Computed values

When gaseous MoMe6⁻ (doublet, anion of: hexamethylmolybdenum) is calculated with ωB97X-D3(BJ), the distance from central Mo to ligand C is 2.178 Å, the narrowest C–Mo–C angle is 79 deg and the maximum C–Mo–C valence angle is 137 deg.

We ran ωB97X-D3(BJ) on the gas-phase protolysis MoCp(CO)2(NO) + HCOOH → Mo(HCOO)(CO)2(NO) + CpH and found that its r(Mo–C) of the reacting bond in the first reactant is 2.34 Å, its Mayer's bond order for the reacting molybdenum-carbon bond in the first-listed reactant is 1.78, its atomic charge of Mo in the first reactant from Hirshfeld population analysis is 0.36 e, its length of the reacting H–O bond in the second reactant is 0.97 Å and its H–O Mayer bond order in the second reactant (reacting bond) is 0.95.

We ran ωB97X-D3(BJ) on the reactant complex of the gas-phase ligand exchange MoH2Cp2 + AlCl3 → MoH2CpCl + AlCpCl2 (calculated as a singlet) and found that its Mo–C separation for the bond that undergoes scission in the reaction is 2.26 Å, its Mayer bond order for the molybdenum–carbon bond that undergoes cleavage in the reaction is 2.61, its Al–Cl separation for the bond that undergoes scission in the reaction is 2.16 Å, its Mayer bond order for the aluminum–chlorine bond that undergoes cleavage in the reaction is 1.04, its Mo-Cl internuclear distance for the bond formed in going from reactants to products is 3.87 Å and its Mo–Cl Mayer BO (bond made in the reaction) is 0.02.

We ran ωB97X-V on the reactant complex of the gas-phase ligand exchange MoOF4 + AlH(CH3)2 → MoH(O)F3 + Al(CH3)2F (singlet) and found that its internuclear distance R(Mo–C) of the additional bond between the two reactant fragments is 2.54 Å, its Mayer bond order of the additional Mo–C bond between the two reactants is 0.49 and its net Hirshfeld charge on the first reactant moiety is 0.09 e.

We ran ωB97X-D3(BJ) on gaseous MoMeCl4 (name: tetrachloro(methyl)molybdenum) and found that its Mo–C distance is 2.090 Å, its smallest molybdenum–chlorine internuclear separation (central atom to ligand) is 2.199 Å, its largest Mo–Cl separation between centre and ligand is 2.281 Å, its smallest C–Mo–Cl bond angle is 83 deg, its largest C–Mo–Cl bond angle is 123 deg and its narrowest Cl–Mo–Cl angle is 89 deg.

We ran ωB97X-D3(BJ) on the transition state of the gas-phase protolysis Mo(CH2CHCH2)Cp(CO)2 + CH3OH → Mo(CH3O)Cp(CO)2 + CH3CHCH2 (on the singlet potential energy surface) and found that its Mo-C distance (breaking bond) is 2.46 Å, its Mayer bond order of the breaking Mo–C bond is 0.79, its H-O distance (breaking bond) is 1.24 Å, its Mayer bond order of the breaking H–O bond is 0.38, its incipient Mo–O bond distance is 2.10 Å and its Mayer bond order of the developing molybdenum–oxygen bond is 0.44.

We ran ωB97X-D3(BJ) on the reactant complex of the gas-phase ligand exchange MoCp(CO)2(NO) + AlCl3 → MoCl(CO)2(NO) + AlCpCl2 (calculated as a singlet) and found that its Mo–C separation for the bond that undergoes scission in the reaction is 2.33 Å, its Mayer bond order for the molybdenum–carbon bond that undergoes cleavage in the reaction is 1.88, its Al–Cl separation for the bond that undergoes scission in the reaction is 2.11 Å, its Mayer bond order for the aluminum–chlorine bond that undergoes cleavage in the reaction is 1.14, its Mo-Cl internuclear distance for the bond formed in going from reactants to products is 4.39 Å and its Mo–Cl Mayer BO (bond made in the reaction) is 0.00.

We ran ωB97X-D3(BJ) on the reactant complex of the gas-phase ligand exchange MoCp(CO)2(NO) + AlH3 → MoH(CO)2(NO) + AlH2Cp (calculated as a singlet) and found that its Mo–C separation for the bond that undergoes scission in the reaction is 2.33 Å, its Mayer bond order for the molybdenum–carbon bond that undergoes cleavage in the reaction is 1.92, its Al–H separation for the bond that undergoes scission in the reaction is 1.61 Å, its Mayer bond order for the aluminum–hydrogen bond that undergoes cleavage in the reaction is 0.94, its Mo-H internuclear distance for the bond formed in going from reactants to products is 3.88 Å and its Mo–H Mayer BO (bond made in the reaction) is 0.02.

We ran ωB97X-D3(BJ) on gaseous MoMeCl (name: chloro(methyl)molybdenum) and found that its Mo–C distance is 2.091 Å, its Mo–Cl distance is 2.278 Å and its angle C-Mo-Cl is 121 deg.

We ran ωB97X-D3(BJ) on gaseous Mo(CO)(PMe3)⁻ (doublet, anion of: carbonyl(trimethylphosphine)molybdenum) (remark: a ground state's spin is unsure) and found that its distance from central Mo to ligand C is 1.843 Å, its Mo–P distance is 2.321 Å and its angle C-Mo-P is 77 deg.

When the transition state of the gas-phase protolysis Mo(CH2CHCH2)Cp(CO)2 + CH3OH → Mo(CH2CHCH2)(CH3O)(CO)2 + CpH (on the singlet potential energy surface) is calculated with ωB97X-D3(BJ), the Mo-C distance (breaking bond) is 2.70 Å, the Mayer bond order of the breaking Mo–C bond is 0.70, the H-O distance (breaking bond) is 1.33 Å, the Mayer bond order of the breaking H–O bond is 0.28, the incipient Mo–O bond distance is 2.02 Å and the Mayer bond order of the developing molybdenum–oxygen bond is 0.53.

We ran ωB97X-D3(BJ) on the gas-phase ligand exchange MoCl4 + Al(CH3)3 → Mo(CH3)Cl3 + Al(CH3)2Cl and found that its distance between the newly bonded Mo and C atoms in the first product is 2.06 Å, its MBO of the newly formed Mo–C bond in product 1 is 1.14, its q_Hirshfeld(Mo) in product 1 is 0.62 e, its Al-Cl bond length in the second product (bond formed by the reaction) is 2.11 Å, its Mayer bond order between the newly bonded Al and Cl atoms in the second product is 1.14 and its Hirshfeld atomic charge of Al in the second reaction product is 0.58 e.